Relaxed structures from a DFT study of C on S's site beside C on S's site in the same plane in free-standing monolayer 2H-WS2

They can include metastable forms and reference structures, such as a clean host or a free molecule. Learned potentials proposed many of the starting structures, and made any amorphous part.

A slab (C2S70W36, charge +2), relaxed in r2SCAN+rVV10:
108
Lattice="19.0199 0 0 -9.5099 16.4717 0 0 0 19" pbc="T T F"
S 0.012 1.814 7.828
S -1.591 4.591 7.83
S 15.786 1.793 7.908
S 1.614 4.592 7.936
S 3.227 1.806 7.954
S 6.359 1.828 8.02
S 9.503 1.83 8.026
S 12.647 1.819 7.998
S 4.771 4.581 8.013
S 7.927 4.578 8.034
S 11.077 4.578 8.028
S 14.225 4.573 7.963
S -3.185 7.346 7.979
S 3.184 7.33 8.012
S 6.346 7.323 8.041
S 9.508 7.323 8.044
S 12.67 7.327 8.03
S 0.009 7.382 7.952
S -4.76 10.073 8.031
S -1.586 10.09 8.01
S 1.594 10.083 8.02
S 4.76 10.066 8.034
S 7.927 10.061 8.044
S 11.093 10.064 8.045
S -6.336 12.802 8.031
S -3.168 12.812 8.027
S 0.001 12.818 8.023
S 3.167 12.804 8.026
S 6.333 12.793 8.028
S 9.512 12.799 8.03
S -7.91 15.53 7.981
S -4.733 15.542 8.011
S 1.572 15.549 8.018
S 4.73 15.533 7.998
S 7.903 15.521 7.963
S -1.579 15.553 8.024
W 17.401 2.723 9.425
W 3.181 0.002 9.548
W 15.845 0.006 9.522
W 19.002 0.006 9.485
W 1.606 2.737 9.472
W 14.268 2.737 9.522
W 0.005 5.513 9.471
W 15.847 5.473 9.485
W -1.576 8.242 9.547
W 6.343 -0.001 9.583
W 4.753 2.738 9.562
W 7.928 2.747 9.595
W 11.089 2.744 9.583
W 3.164 5.486 9.555
W 6.337 5.488 9.596
W 9.505 5.488 9.604
W 12.686 5.482 9.572
W -4.74 8.229 9.577
W 1.579 8.238 9.561
W 4.751 8.234 9.595
W 7.929 8.237 9.61
W 11.093 8.234 9.605
W -6.333 10.984 9.602
W -3.173 10.984 9.588
W 0.001 10.984 9.583
W 3.174 10.982 9.595
W 6.336 10.978 9.603
W 9.508 10.979 9.605
W -7.923 13.742 9.578
W -4.754 13.722 9.589
W -1.58 13.728 9.591
W 1.583 13.727 9.59
W 4.751 13.721 9.583
W 7.922 13.734 9.572
W -0.001 16.469 9.59
W 3.164 16.467 9.57
C 0.012 1.887 10.312
C -1.529 4.556 10.309
S 3.133 1.829 11.101
S 6.327 1.829 11.145
S 12.704 1.831 11.122
S 15.894 1.855 11.068
S 1.518 4.537 11.07
S 4.731 4.567 11.137
S 11.106 4.568 11.149
S 14.316 4.555 11.093
S -3.135 7.267 11.096
S -0.018 7.289 11.1
S 3.152 7.303 11.137
S 12.699 7.306 11.146
S -1.58 10.051 11.136
S 1.578 10.055 11.145
S 6.34 12.824 11.149
S 9.508 12.833 11.146
S -7.953 15.613 11.096
S -4.764 15.567 11.138
S 4.769 15.576 11.122
S 7.933 15.609 11.094
S 9.514 1.828 11.156
S 7.92 4.571 11.166
S 6.33 7.315 11.164
S 9.513 7.318 11.172
S -4.743 10.056 11.153
S 4.749 10.063 11.165
S 7.925 10.069 11.172
S 11.099 10.068 11.166
S -6.342 12.824 11.153
S -3.168 12.812 11.154
S 0.001 12.811 11.155
S 3.171 12.814 11.155
S -1.584 15.556 11.156
S 1.59 15.559 11.152

A slab (C2S70W36), relaxed in r2SCAN+rVV10:
108
Lattice="19.0199 0 0 -9.5099 16.4717 0 0 0 19" pbc="T T F"
S 0.025 1.807 7.818
S -1.593 4.604 7.822
S 1.625 4.598 7.936
S 3.221 1.81 7.976
S 6.36 1.826 8.037
S 12.649 1.816 8.023
S 15.796 1.798 7.952
S 4.77 4.577 8.028
S 11.081 4.573 8.045
S 14.233 4.565 7.991
S 3.18 7.332 8.027
S 12.674 7.321 8.04
S -3.18 7.358 7.989
S 0.01 7.374 7.973
S -4.759 10.076 8.039
S -1.584 10.095 8.022
S 1.592 10.085 8.035
S -6.331 12.8 8.04
S -3.164 12.814 8.041
S 0.002 12.819 8.046
S 3.166 12.807 8.05
S 6.331 12.799 8.044
S 9.508 12.806 8.041
S -7.895 15.527 7.991
S -4.727 15.541 8.023
S 1.575 15.55 8.046
S 4.727 15.536 8.022
S 7.899 15.534 7.992
S -1.577 15.554 8.047
S 9.505 1.828 8.051
S 7.927 4.577 8.055
S 6.344 7.322 8.055
S 9.508 7.321 8.058
S 4.758 10.066 8.054
S 7.925 10.064 8.058
S 11.093 10.064 8.053
W -1.565 2.753 9.429
W 0.006 0.026 9.5
W 1.577 2.743 9.469
W -3.146 5.481 9.5
W -0.004 5.486 9.468
W 9.51 -0.001 9.614
W 15.835 0.003 9.55
W 4.757 2.736 9.577
W 7.925 2.744 9.615
W 11.093 2.742 9.606
W 14.262 2.732 9.55
W 3.16 5.484 9.563
W 6.335 5.488 9.611
W 9.511 5.489 9.618
W 12.686 5.478 9.588
W -4.744 8.237 9.585
W -1.583 8.247 9.557
W 1.579 8.242 9.575
W 4.751 8.233 9.611
W 7.925 8.235 9.622
W 11.098 8.234 9.614
W -6.338 10.98 9.61
W -3.168 10.984 9.6
W 0.001 10.985 9.6
W 3.169 10.98 9.613
W 6.339 10.981 9.618
W 9.511 10.985 9.614
W -7.916 13.734 9.586
W -4.75 13.725 9.601
W -1.583 13.726 9.61
W 1.584 13.725 9.614
W 4.752 13.725 9.606
W 7.917 13.736 9.587
W -6.327 16.465 9.559
W -3.165 16.469 9.602
W 3.165 16.467 9.597
C 0.003 1.853 10.357
C -1.561 4.562 10.353
S 3.115 1.832 11.096
S 15.913 1.866 11.068
S 1.513 4.534 11.072
S 4.725 4.564 11.149
S 14.324 4.56 11.108
S -3.136 7.28 11.109
S -0.023 7.272 11.095
S 3.145 7.3 11.148
S -7.941 15.604 11.11
S 7.94 15.614 11.107
S 6.325 1.828 11.165
S 9.512 1.83 11.176
S 12.699 1.832 11.151
S 7.92 4.573 11.178
S 11.111 4.571 11.169
S 6.331 7.315 11.178
S 9.515 7.319 11.182
S 12.702 7.308 11.157
S -4.745 10.057 11.163
S -1.583 10.053 11.15
S 1.576 10.053 11.163
S 4.751 10.061 11.178
S 7.927 10.071 11.181
S 11.099 10.068 11.177
S -6.341 12.821 11.164
S -3.171 12.81 11.169
S -0.001 12.807 11.173
S 3.171 12.811 11.176
S 6.344 12.825 11.168
S 9.51 12.837 11.157
S -4.764 15.562 11.153
S -1.588 15.556 11.174
S 1.589 15.558 11.174
S 4.766 15.57 11.151

A slab (C2S70W36, net moment 2 μB), relaxed in r2SCAN+rVV10:
108
Lattice="19.0199 0 0 -9.5099 16.4717 0 0 0 19" pbc="T T F"
S 0.023 1.816 7.818
S -1.585 4.601 7.819
S 3.218 1.814 7.967
S 6.354 1.83 8.035
S 9.505 1.831 8.046
S 12.653 1.819 8.02
S 15.802 1.802 7.955
S 1.596 4.582 7.972
S 4.764 4.581 8.032
S 11.086 4.576 8.044
S 14.248 4.572 7.991
S -3.18 7.346 7.985
S 3.18 7.325 8.032
S 12.673 7.321 8.038
S 0.011 7.37 7.966
S -4.76 10.073 8.034
S -1.584 10.087 8.018
S 1.592 10.078 8.035
S -6.335 12.802 8.034
S -3.167 12.813 8.035
S 0.002 12.817 8.038
S 3.169 12.805 8.045
S 6.336 12.802 8.043
S 9.508 12.804 8.037
S -7.908 15.535 7.985
S -4.736 15.546 8.018
S 1.574 15.55 8.039
S 4.733 15.538 8.02
S 7.913 15.542 7.99
S -1.579 15.555 8.038
S 7.927 4.578 8.053
S 6.343 7.321 8.058
S 9.507 7.321 8.059
S 4.759 10.066 8.053
S 7.925 10.062 8.058
S 11.091 10.063 8.051
W 15.843 0.006 9.549
W 0.006 0.051 9.497
W 1.575 2.701 9.488
W 14.267 2.735 9.549
W -1.564 2.754 9.461
W -3.122 5.471 9.498
W -0.042 5.504 9.488
W 3.172 0.005 9.552
W 9.508 -0.001 9.607
W 4.75 2.743 9.577
W 7.923 2.744 9.611
W 11.095 2.744 9.602
W 3.15 5.478 9.573
W 6.336 5.486 9.613
W 9.512 5.489 9.618
W 12.695 5.481 9.586
W -4.746 8.233 9.581
W -1.579 8.234 9.552
W 1.581 8.232 9.577
W 4.749 8.234 9.613
W 7.925 8.235 9.624
W 11.099 8.234 9.613
W -6.337 10.982 9.606
W -3.17 10.981 9.594
W -0.001 10.984 9.595
W 3.169 10.979 9.611
W 6.34 10.983 9.618
W 9.511 10.984 9.613
W -7.922 13.735 9.581
W -4.755 13.726 9.594
W -1.585 13.726 9.602
W 1.584 13.725 9.607
W 4.754 13.726 9.602
W 7.925 13.743 9.586
W -3.167 16.469 9.595
W 3.164 16.468 9.591
C -0.019 1.883 10.442
C -1.548 4.528 10.436
S 3.122 1.829 11.112
S 12.702 1.832 11.145
S 15.902 1.859 11.077
S 1.491 4.521 11.079
S 14.339 4.56 11.108
S -3.135 7.27 11.105
S -0.024 7.28 11.111
S -1.584 10.045 11.143
S -7.952 15.611 11.104
S -4.772 15.567 11.144
S 4.768 15.573 11.145
S 7.949 15.626 11.108
S 6.322 1.827 11.159
S 9.513 1.83 11.171
S 4.724 4.563 11.152
S 7.922 4.571 11.179
S 11.117 4.571 11.166
S 3.145 7.299 11.152
S 6.33 7.314 11.18
S 9.517 7.319 11.182
S 12.705 7.309 11.155
S -4.744 10.056 11.159
S 1.574 10.052 11.159
S 4.75 10.064 11.178
S 7.928 10.072 11.182
S 11.101 10.069 11.174
S -6.343 12.825 11.159
S -3.173 12.809 11.16
S -0.003 12.807 11.167
S 3.172 12.813 11.171
S 6.348 12.831 11.166
S 9.512 12.838 11.155
S -1.59 15.555 11.167
S 1.587 15.557 11.167

A slab (C2S70W36, charge +1, net moment 1 μB), relaxed in r2SCAN+rVV10:
108
Lattice="19.0199 0 0 -9.5099 16.4717 0 0 0 19" pbc="T T F"
S 0.019 1.81 7.822
S -1.591 4.599 7.825
S 15.788 1.793 7.926
S 1.619 4.595 7.936
S 3.226 1.807 7.961
S 6.36 1.827 8.029
S 9.504 1.829 8.038
S 12.647 1.817 8.009
S 4.771 4.581 8.021
S 7.928 4.577 8.045
S 11.078 4.575 8.036
S 14.229 4.571 7.975
S 3.184 7.331 8.021
S 6.345 7.323 8.049
S 12.672 7.324 8.034
S -3.184 7.354 7.981
S 0.01 7.381 7.96
S -4.76 10.076 8.033
S -1.585 10.093 8.015
S 1.593 10.084 8.028
S 4.759 10.066 8.045
S 11.092 10.064 8.048
S -6.333 12.8 8.034
S -3.166 12.813 8.032
S 0.002 12.818 8.034
S 3.167 12.805 8.038
S 6.332 12.796 8.036
S 9.51 12.801 8.034
S -7.902 15.527 7.982
S -4.73 15.542 8.015
S 1.572 15.549 8.032
S 4.728 15.533 8.009
S 7.903 15.526 7.975
S -1.577 15.553 8.034
S 9.508 7.323 8.052
S 7.926 10.062 8.052
W 17.426 2.736 9.422
W -0.004 0.014 9.49
W 15.841 0.004 9.534
W 1.596 2.736 9.469
W 14.265 2.734 9.534
W -3.16 5.481 9.49
W 0 5.505 9.468
W 9.509 -0.001 9.602
W 4.755 2.739 9.569
W 7.926 2.745 9.605
W 11.092 2.743 9.594
W 3.16 5.484 9.56
W 6.338 5.487 9.604
W 9.509 5.49 9.611
W 12.685 5.479 9.578
W -4.743 8.235 9.58
W -1.581 8.244 9.55
W 1.58 8.238 9.568
W 4.752 8.235 9.604
W 7.926 8.236 9.617
W 11.097 8.234 9.61
W -6.337 10.982 9.606
W -3.17 10.983 9.593
W 0.001 10.986 9.591
W 3.171 10.98 9.605
W 6.339 10.979 9.611
W 9.51 10.982 9.61
W -7.919 13.736 9.58
W -4.752 13.724 9.593
W -1.583 13.726 9.6
W 1.585 13.725 9.602
W 4.752 13.723 9.594
W 7.919 13.735 9.579
W -6.33 16.47 9.551
W -3.165 16.469 9.592
W 3.163 16.467 9.583
C 0.005 1.871 10.33
C -1.547 4.557 10.326
S 3.125 1.829 11.098
S 12.702 1.832 11.135
S 15.902 1.86 11.066
S 1.512 4.533 11.069
S 4.728 4.566 11.143
S 14.321 4.558 11.099
S -3.137 7.275 11.102
S -0.022 7.282 11.098
S 3.149 7.301 11.143
S -1.582 10.051 11.143
S -7.948 15.607 11.102
S -4.765 15.565 11.143
S 4.768 15.574 11.135
S 7.938 15.611 11.099
S 6.325 1.828 11.154
S 9.513 1.83 11.166
S 7.921 4.572 11.173
S 11.109 4.57 11.159
S 6.331 7.315 11.172
S 9.515 7.319 11.178
S 12.702 7.307 11.151
S -4.745 10.058 11.158
S 1.576 10.053 11.154
S 4.751 10.063 11.173
S 7.927 10.07 11.178
S 11.099 10.068 11.173
S -6.341 12.823 11.158
S -3.17 12.81 11.161
S -0.001 12.809 11.164
S 3.172 12.813 11.166
S 6.343 12.825 11.159
S 9.51 12.836 11.151
S -1.587 15.556 11.164
S 1.589 15.558 11.162

A slab (C2S70W36, charge +1, net moment 3 μB), relaxed in r2SCAN+rVV10:
108
Lattice="19.0199 0 0 -9.5099 16.4717 0 0 0 19" pbc="T T F"
S 0.026 1.812 7.818
S -1.587 4.606 7.816
S 3.217 1.817 7.965
S 6.357 1.832 8.036
S 9.507 1.83 8.049
S 12.652 1.82 8.025
S 15.809 1.805 7.969
S 1.6 4.584 7.966
S 4.766 4.58 8.033
S 11.089 4.576 8.047
S 14.251 4.566 7.998
S 3.18 7.326 8.032
S 12.67 7.321 8.036
S -3.179 7.352 7.98
S 0.014 7.366 7.964
S -4.759 10.072 8.031
S -1.584 10.089 8.016
S 1.596 10.079 8.035
S 11.092 10.064 8.049
S -6.336 12.803 8.032
S -3.163 12.815 8.031
S 0.005 12.816 8.038
S 3.169 12.808 8.049
S 6.339 12.805 8.047
S 9.506 12.801 8.036
S -7.901 15.532 7.981
S -4.734 15.545 8.017
S 4.733 15.536 8.024
S 7.911 15.548 7.999
S -1.578 15.557 8.039
S 1.579 15.552 8.044
S 7.926 4.578 8.054
S 6.344 7.322 8.058
S 9.507 7.318 8.059
S 4.76 10.064 8.054
S 7.922 10.063 8.059
W 0.02 0.047 9.501
W 1.575 2.704 9.482
W -1.551 2.767 9.467
W -3.118 5.482 9.5
W -0.043 5.501 9.482
W -1.579 8.233 9.55
W 3.172 0.003 9.551
W 6.343 -0.001 9.596
W 12.68 -0.001 9.598
W 15.835 0.004 9.56
W 4.748 2.741 9.578
W 7.926 2.745 9.614
W 11.095 2.745 9.607
W 14.263 2.729 9.56
W 3.148 5.476 9.573
W 6.337 5.487 9.615
W 9.511 5.486 9.621
W 12.698 5.483 9.59
W -4.749 8.231 9.579
W 1.58 8.232 9.577
W 4.75 8.233 9.614
W 7.926 8.235 9.625
W 11.097 8.236 9.613
W -6.335 10.982 9.604
W -3.17 10.985 9.592
W 0.001 10.983 9.595
W 3.172 10.98 9.613
W 6.338 10.983 9.62
W 9.511 10.982 9.613
W -7.925 13.733 9.58
W -4.752 13.723 9.592
W -1.582 13.726 9.603
W 1.583 13.725 9.61
W 4.756 13.725 9.608
W 7.929 13.744 9.59
W -0.002 16.469 9.61
C -0.029 1.864 10.444
C -1.567 4.534 10.448
S 3.115 1.829 11.109
S 15.91 1.864 11.084
S 1.489 4.52 11.074
S 14.34 4.562 11.111
S -3.135 7.278 11.108
S -0.027 7.272 11.109
S -1.586 10.045 11.143
S -7.943 15.606 11.109
S -4.772 15.565 11.143
S 7.95 15.627 11.112
S 6.323 1.828 11.161
S 9.513 1.828 11.176
S 12.697 1.833 11.156
S 4.723 4.561 11.153
S 7.92 4.572 11.183
S 11.118 4.575 11.171
S 3.142 7.299 11.152
S 6.332 7.315 11.182
S 9.518 7.318 11.184
S 12.702 7.312 11.158
S -4.744 10.055 11.157
S 1.575 10.052 11.16
S 4.75 10.062 11.183
S 7.927 10.072 11.184
S 11.103 10.07 11.175
S -6.343 12.825 11.157
S -3.17 12.81 11.162
S -0.004 12.804 11.169
S 3.17 12.813 11.176
S 6.352 12.831 11.171
S 9.515 12.833 11.158
S -1.592 15.555 11.169
S 1.589 15.558 11.172
S 4.766 15.569 11.157

A slab (C2S70W36, charge +1, net moment 1 μB), relaxed in HSE06:
108
Lattice="18.9535 0 0 -9.4768 16.4142 0 0 0 19" pbc="T T F"
S 0.02 1.804 7.837
S -1.587 4.586 7.839
S 15.725 1.784 7.914
S 1.617 4.581 7.933
S 3.221 1.8 7.952
S 6.339 1.822 8.022
S 9.47 1.824 8.03
S 12.602 1.812 8.002
S 4.757 4.567 8.015
S 7.901 4.563 8.038
S 11.038 4.561 8.028
S 14.173 4.557 7.966
S -3.176 7.332 7.974
S 3.175 7.307 8.014
S 6.324 7.298 8.042
S 9.475 7.298 8.045
S 12.626 7.3 8.027
S 0.011 7.361 7.951
S -4.745 10.042 8.025
S 1.589 10.049 8.021
S 4.743 10.032 8.038
S 7.899 10.027 8.044
S 11.053 10.029 8.041
S -1.58 10.059 8.007
S 6.31 12.75 8.028
S -6.311 12.755 8.026
S -3.156 12.768 8.025
S 0.002 12.774 8.025
S 3.156 12.761 8.03
S 9.477 12.755 8.027
S -7.874 15.469 7.974
S -4.714 15.487 8.008
S -1.572 15.5 8.026
S 1.567 15.495 8.023
S 4.712 15.478 8.002
S 7.874 15.466 7.965
W 17.347 2.718 9.412
W 3.169 -0.001 9.54
W 15.786 0.004 9.522
W 18.948 -0.001 9.479
W 1.605 2.728 9.46
W 14.215 2.726 9.523
W 0.006 5.498 9.46
W 15.791 5.467 9.479
W -1.574 8.216 9.539
W 9.476 0 9.589
W 4.739 2.73 9.558
W 7.899 2.736 9.593
W 11.052 2.735 9.582
W 3.154 5.468 9.551
W 6.318 5.468 9.594
W 9.476 5.472 9.6
W 12.638 5.461 9.568
W -4.729 8.209 9.569
W 1.576 8.21 9.558
W 4.736 8.208 9.593
W 7.899 8.208 9.606
W 11.058 8.206 9.598
W -6.316 10.943 9.594
W -3.16 10.945 9.581
W 0.001 10.949 9.579
W 3.161 10.943 9.593
W 6.318 10.941 9.6
W 9.477 10.944 9.598
W -7.89 13.685 9.569
W -4.737 13.676 9.581
W -1.578 13.679 9.587
W 1.579 13.678 9.589
W 4.736 13.675 9.582
W 7.89 13.685 9.567
W -3.153 16.411 9.579
W 3.151 16.409 9.57
C 0.007 1.865 10.3
C -1.54 4.543 10.298
S 3.121 1.821 11.087
S 6.305 1.822 11.138
S 9.48 1.823 11.15
S 12.657 1.826 11.118
S 15.84 1.849 11.057
S 1.513 4.522 11.056
S 14.266 4.543 11.085
S 4.715 4.551 11.129
S 11.069 4.554 11.144
S -3.128 7.253 11.087
S -0.021 7.264 11.086
S 3.14 7.279 11.129
S 12.656 7.283 11.136
S -4.729 10.024 11.143
S -1.577 10.018 11.126
S 1.572 10.021 11.137
S -6.319 12.777 11.143
S -3.159 12.766 11.144
S -0.001 12.765 11.147
S 3.16 12.769 11.149
S 6.32 12.78 11.144
S 9.476 12.789 11.136
S -7.918 15.55 11.087
S -4.748 15.51 11.127
S -1.581 15.502 11.147
S 1.584 15.504 11.145
S 4.751 15.519 11.118
S 7.908 15.553 11.085
S 7.894 4.556 11.157
S 6.31 7.291 11.157
S 9.482 7.294 11.163
S 4.735 10.029 11.157
S 7.9 10.035 11.162
S 11.06 10.033 11.157

A slab (C2S70W36), relaxed in HSE06:
108
Lattice="18.9535 0 0 -9.4768 16.4142 0 0 0 19" pbc="T T F"
S 0.025 1.8 7.829
S -1.588 4.591 7.831
S 15.736 1.79 7.944
S 1.624 4.586 7.929
S 3.214 1.804 7.968
S 6.339 1.821 8.032
S 9.472 1.823 8.046
S 12.604 1.811 8.018
S 14.179 4.55 7.984
S 4.756 4.563 8.026
S 11.041 4.558 8.042
S -3.171 7.338 7.98
S 3.171 7.308 8.025
S 12.628 7.297 8.037
S 0.012 7.353 7.966
S -4.744 10.042 8.033
S 11.053 10.029 8.049
S -1.578 10.062 8.015
S 1.588 10.05 8.031
S -6.309 12.755 8.033
S -3.152 12.77 8.034
S 0.003 12.774 8.04
S 3.155 12.762 8.045
S 6.308 12.753 8.041
S 9.475 12.759 8.036
S -7.864 15.469 7.981
S -4.71 15.487 8.015
S -1.571 15.501 8.04
S 1.569 15.496 8.041
S 4.71 15.48 8.018
S 7.869 15.475 7.984
S 7.899 4.562 8.053
S 6.322 7.297 8.054
S 9.474 7.296 8.057
S 4.742 10.031 8.052
S 7.897 10.028 8.057
W -1.569 2.741 9.419
W 0.007 0.014 9.486
W 15.779 0.003 9.54
W 1.579 2.738 9.458
W 14.212 2.722 9.541
W -3.142 5.469 9.486
W 0.001 5.472 9.457
W -1.578 8.219 9.545
W -6.306 16.408 9.546
W 6.323 -0.001 9.591
W 9.477 -0.001 9.604
W 4.741 2.727 9.568
W 7.897 2.735 9.606
W 11.054 2.734 9.598
W 3.148 5.466 9.556
W 6.314 5.469 9.605
W 9.478 5.47 9.612
W 12.641 5.46 9.579
W -4.728 8.21 9.575
W 1.573 8.213 9.567
W 4.735 8.205 9.605
W 7.897 8.207 9.617
W 11.059 8.206 9.607
W -6.316 10.943 9.601
W -3.158 10.947 9.589
W 0.002 10.947 9.59
W 3.158 10.942 9.605
W 6.317 10.943 9.611
W 9.478 10.947 9.607
W -7.888 13.685 9.575
W -4.734 13.677 9.589
W -1.578 13.679 9.599
W 1.579 13.678 9.604
W 4.735 13.677 9.597
W 7.889 13.688 9.578
W 3.153 16.41 9.587
C 0.002 1.844 10.333
C -1.561 4.549 10.332
S 3.106 1.825 11.081
S 12.656 1.826 11.136
S 15.854 1.857 11.058
S 1.507 4.519 11.059
S 4.708 4.547 11.136
S 14.274 4.545 11.094
S -0.024 7.249 11.082
S -3.126 7.258 11.095
S 3.133 7.276 11.136
S 12.659 7.283 11.144
S -4.729 10.024 11.149
S -1.578 10.018 11.134
S 1.57 10.018 11.15
S -6.318 12.778 11.149
S 9.478 12.793 11.143
S -7.912 15.548 11.094
S -4.748 15.509 11.135
S 4.75 15.517 11.136
S 7.912 15.558 11.092
S 6.302 1.821 11.15
S 9.479 1.823 11.163
S 7.892 4.557 11.167
S 11.073 4.556 11.157
S 6.308 7.29 11.168
S 9.483 7.294 11.171
S 4.734 10.027 11.167
S 7.9 10.037 11.171
S 11.061 10.034 11.164
S -3.16 12.766 11.153
S -0.002 12.763 11.158
S 3.16 12.768 11.163
S 6.323 12.782 11.156
S -1.583 15.502 11.158
S 1.584 15.504 11.159

A slab (C2S70W36, charge +2), relaxed in HSE06:
108
Lattice="18.9535 0 0 -9.4768 16.4142 0 0 0 19" pbc="T T F"
S 0.014 1.807 7.844
S -1.585 4.578 7.847
S 3.225 1.797 7.941
S 15.722 1.781 7.891
S 1.614 4.579 7.929
S 14.167 4.562 7.949
S 0.011 7.366 7.94
S 7.876 15.458 7.949
S 6.338 1.822 8.012
S 9.47 1.824 8.016
S 12.602 1.814 7.989
S 4.758 4.569 8.004
S 7.902 4.562 8.025
S 11.036 4.563 8.018
S -3.179 7.324 7.969
S 3.178 7.307 8.005
S 6.326 7.299 8.032
S 9.475 7.3 8.034
S 12.624 7.304 8.02
S -4.745 10.04 8.021
S 1.589 10.049 8.012
S 4.745 10.033 8.025
S 7.901 10.025 8.034
S 11.054 10.029 8.035
S -1.581 10.056 8.001
S 6.311 12.745 8.018
S -6.312 12.755 8.021
S -3.158 12.766 8.018
S 0.001 12.774 8.014
S 3.157 12.759 8.016
S 9.479 12.751 8.02
S -7.882 15.47 7.97
S -4.716 15.487 8.001
S -1.572 15.498 8.013
S 1.565 15.493 8.008
S 4.714 15.476 7.989
W 17.318 2.7 9.41
W 3.169 0.003 9.535
W 15.794 0.005 9.508
W 1.621 2.727 9.46
W 4.739 2.732 9.549
W 14.22 2.731 9.507
W 0.016 5.512 9.46
W 3.158 5.47 9.545
W 15.773 5.46 9.471
W -1.571 8.213 9.534
W 1.577 8.209 9.55
W 9.456 16.401 9.471
W 9.476 0 9.576
W 7.901 2.737 9.581
W 11.05 2.735 9.569
W 6.32 5.467 9.583
W 9.473 5.473 9.59
W 12.638 5.464 9.559
W -4.727 8.205 9.565
W 4.737 8.21 9.583
W 7.901 8.208 9.597
W 11.055 8.206 9.592
W -6.313 10.944 9.589
W -3.161 10.944 9.575
W 0.001 10.949 9.57
W 3.163 10.944 9.582
W 6.318 10.937 9.59
W 9.476 10.941 9.592
W -7.893 13.689 9.565
W -4.738 13.675 9.575
W -1.577 13.679 9.578
W 1.58 13.677 9.576
W 4.735 13.672 9.57
W 7.893 13.683 9.559
W -3.152 16.41 9.57
W 3.15 16.408 9.555
C 0.015 1.883 10.272
C -1.519 4.541 10.268
S 3.131 1.819 11.088
S 6.307 1.822 11.127
S 9.481 1.823 11.138
S 12.66 1.826 11.102
S 15.831 1.844 11.057
S 1.519 4.525 11.054
S 14.259 4.541 11.079
S 4.72 4.554 11.121
S 7.895 4.555 11.149
S 11.066 4.553 11.132
S -3.128 7.244 11.08
S -0.017 7.273 11.088
S 3.146 7.281 11.121
S 6.311 7.29 11.147
S 12.653 7.283 11.13
S -4.728 10.023 11.137
S -1.575 10.017 11.12
S 1.573 10.022 11.128
S 4.735 10.03 11.149
S -6.319 12.778 11.138
S -3.158 12.766 11.136
S 0.001 12.767 11.138
S 3.161 12.77 11.139
S 6.318 12.777 11.133
S 9.475 12.786 11.13
S -4.747 15.511 11.12
S -1.578 15.501 11.138
S 1.584 15.504 11.133
S 4.753 15.521 11.103
S 7.904 15.548 11.08
S -7.925 15.553 11.08
S 9.481 7.294 11.156
S 7.899 10.033 11.156
S 11.06 10.032 11.151

A slab (C2S70W36, charge -1, net moment 1 μB), relaxed in r2SCAN+rVV10:
108
Lattice="19.0199 0 0 -9.5099 16.4717 0 0 0 19" pbc="T T F"
S 0.026 1.81 7.816
S -1.588 4.603 7.817
S 3.211 1.816 7.982
S 6.354 1.827 8.042
S 12.656 1.818 8.033
S 15.812 1.808 7.981
S 1.606 4.586 7.961
S 4.764 4.577 8.036
S 14.248 4.563 8.004
S -3.175 7.347 7.997
S 3.176 7.327 8.035
S 12.677 7.319 8.044
S 0.009 7.363 7.98
S -4.757 10.073 8.042
S -1.584 10.089 8.026
S 1.591 10.08 8.041
S -6.334 12.804 8.042
S -3.165 12.813 8.045
S 0.002 12.817 8.05
S 9.508 12.809 8.044
S -7.902 15.536 7.998
S -4.733 15.545 8.026
S 4.732 15.541 8.033
S 7.906 15.549 8.006
S 9.506 1.829 8.055
S 7.926 4.576 8.06
S 11.089 4.573 8.052
S 6.342 7.321 8.06
S 9.508 7.319 8.062
S 4.757 10.066 8.059
S 7.924 10.065 8.063
S 11.094 10.065 8.057
S 3.167 12.807 8.055
S 6.336 12.807 8.052
S -1.579 15.555 8.05
S 1.577 15.551 8.052
W 0.009 0.062 9.509
W 1.554 2.719 9.485
W -1.537 2.769 9.467
W -3.115 5.464 9.507
W -0.035 5.477 9.484
W 3.179 0 9.562
W 9.509 -0.001 9.618
W 15.839 0.004 9.566
W 4.751 2.739 9.584
W 7.923 2.743 9.618
W 11.095 2.742 9.612
W 14.264 2.735 9.566
W 3.15 5.478 9.572
W 6.333 5.487 9.616
W 9.513 5.488 9.622
W 12.695 5.48 9.595
W -4.746 8.233 9.589
W -1.58 8.241 9.561
W 1.579 8.236 9.582
W 4.749 8.231 9.615
W 7.924 8.235 9.625
W 11.1 8.233 9.617
W -6.335 10.982 9.612
W -3.168 10.981 9.603
W 0 10.982 9.604
W 3.168 10.979 9.617
W 6.339 10.984 9.622
W 9.511 10.987 9.617
W -7.921 13.733 9.589
W -4.752 13.727 9.603
W -1.584 13.726 9.613
W 1.584 13.725 9.617
W 4.753 13.727 9.613
W 7.924 13.743 9.595
W -3.169 16.469 9.605
W 3.166 16.468 9.605
C -0.012 1.862 10.459
C -1.562 4.545 10.452
S 3.111 1.835 11.107
S 15.916 1.868 11.08
S 1.495 4.522 11.085
S 14.338 4.561 11.12
S -3.134 7.271 11.112
S -0.023 7.266 11.107
S -7.948 15.61 11.113
S 7.949 15.626 11.119
S 6.321 1.828 11.168
S 9.511 1.83 11.18
S 12.698 1.832 11.16
S 4.721 4.562 11.154
S 7.919 4.572 11.181
S 11.116 4.572 11.174
S 3.142 7.297 11.153
S 6.33 7.315 11.182
S 9.516 7.319 11.184
S 12.704 7.309 11.161
S -1.584 10.048 11.154
S -4.744 10.055 11.166
S 1.574 10.05 11.167
S 4.75 10.061 11.181
S 7.927 10.072 11.184
S 11.101 10.069 11.178
S -6.343 12.824 11.166
S -3.172 12.809 11.17
S -0.003 12.805 11.176
S 3.171 12.811 11.18
S 6.348 12.83 11.174
S 9.513 12.837 11.162
S -4.769 15.565 11.155
S -1.591 15.556 11.175
S 1.587 15.557 11.178
S 4.766 15.57 11.161
